Calculated properties

## InAg2Tm [Fm-3m]
DFT (PBEsol) results
average DOS within approximately ±0.2 eV of the Fermi level: 2.639 states/eV per atom
average electron speed at the Fermi level: 1.383 10⁵ m/s
degree of spin polarisation around EF: -82.47 %
max. atomic spin moment ms: 1.368 μ_B

## V3Se4 [P6_3/m], (0001) surface plane, 6.6 Å film
DFT (PBEsol) results
average DOS within approximately ±0.2 eV of the Fermi level: 0.964 states/eV per atom

## NiCaPN, film with its surfaces parallel to the (100) planes, about 7 Å thick (on the ordered crystal's own axes), with Pb for the outermost Ca
WC results
average DOS within approximately ±0.2 eV of the Fermi level: 0.422 states/eV per atom

## AlCuPt, film with its surfaces parallel to the (110) planes, about 8 Å thick, with Co for the outermost Cu
HISS results
average DOS within approximately ±0.2 eV of the Fermi level: 0.198 states/eV per atom
degree of spin polarisation around EF: 13.00 %
max. atomic spin moment ms: 2.292 μ_B

## Ga2In2Mg [P4/mbm], (100) surface plane, 10.8 Å film
WC results
average DOS within approximately ±0.2 eV of the Fermi level: 0.419 states/eV per atom

## Ag2Te3 [Immm], (010) surface, 4.3 Å film
r2SCAN meta-GGA results
average DOS within approximately ±0.2 eV of the Fermi level: 0.456 states/eV per atom

## MoW5 [P4/mmm]
HSE06 hybrid DFT results
average DOS within approximately ±0.2 eV of the Fermi level: 0.386 states/eV per atom

## In5TiZr4 [P4/mmm]
BEEF-vdW results
average DOS within approximately ±0.2 eV of the Fermi level: 0.727 states/eV per atom

## Pd3Pt4 [Immm], (010) surface plane, 9.8 Å film
r2SCAN meta-GGA results
average DOS within approximately ±0.2 eV of the Fermi level: 1.732 states/eV per atom

## TiTa8 [I4/mmm]
r²SCAN-L results
average DOS within approximately ±0.2 eV of the Fermi level: 1.546 states/eV per atom

## AlCa2Sr [P4mm], (110) surface plane, 10.9 Å film
DFT (PBEsol) results
average DOS within approximately ±0.2 eV of the Fermi level: 0.946 states/eV per atom

## CuP4 [P2_1/c], (010) surface plane, 7.3 Å film
DFT (PBEsol) results
average DOS within approximately ±0.2 eV of the Fermi level: 0.329 states/eV per atom

## VBa2S4 [I4/mmm]
DFT (PBEsol) results
average DOS within approximately ±0.2 eV of the Fermi level: 0.409 states/eV per atom
degree of spin polarisation around EF: 80.97 %
polycrystalline shear modulus in the Voigt-Reuss-Hill approximation: 32.10 GPa
VRH-averaged elastic modulus E: 82.91 GPa
elastic constant C11: 118.0 GPa
elastic constant C12: 54.89 GPa

## WB2 [R-3m], (10-11) surface plane, 12.3 Å film
HISS+SOC results
average DOS within approximately ±0.2 eV of the Fermi level: 0.196 states/eV per atom

## FeTlSe2 [C2/m], (100) surface plane, 15.4 Å film
HSE06 hybrid DFT results
remark: not the ground state; doubtful
average DOS within approximately ±0.2 eV of the Fermi level: 0.310 states/eV per atom

## CoY3 [Pnma], (100) surface plane, 10.3 Å film
HSE06 hybrid DFT results
average DOS within approximately ±0.2 eV of the Fermi level: 0.722 states/eV per atom

## Mg3Au2Zn4 [C2/m]
DFT (PBEsol) results
average DOS within approximately ±0.2 eV of the Fermi level: 0.312 states/eV per atom

## Ga2NiRhSr [I-4m2]
r2SCAN meta-GGA results
average DOS within approximately ±0.2 eV of the Fermi level: 0.366 states/eV per atom

## AlPdGd, film with its surfaces parallel to the (10-10) planes, about 12 Å thick, with Lu for the outermost Gd
DFT (PBEsol) results
average DOS within approximately ±0.2 eV of the Fermi level: 0.736 states/eV per atom
degree of spin polarisation around EF: 2.33 %
max. atomic spin moment ms: 6.999 μ_B

## GaPt2Zr2 [C2/c], (100) surface plane, 4.4 Å film
HSE06 hybrid DFT results
average DOS within approximately ±0.2 eV of the Fermi level: 0.414 states/eV per atom

## W2VSi6 [Immm], (010) surface plane, 11.7 Å film
r²SCAN+rVV10 results
average DOS within approximately ±0.2 eV of the Fermi level: 0.571 states/eV per atom

## WSi3C4 [Cm], (010) surface plane, 7.7 Å film
DFT (PBEsol) results
average DOS within approximately ±0.2 eV of the Fermi level: 0.287 states/eV per atom

## Al2GaPdLa, film with its surfaces parallel to the (100) planes, about 9 Å thick ({100} on the underlying tetragonal axes), with In for the outermost Al
DFT (PBEsol) results
average DOS within approximately ±0.2 eV of the Fermi level: 0.724 states/eV per atom

## Rh3Pu [Pm-3m]
r2SCAN meta-GGA results
average DOS within approximately ±0.2 eV of the Fermi level: 2.516 states/eV per atom
average electron speed at the Fermi level: 1.727 10⁵ m/s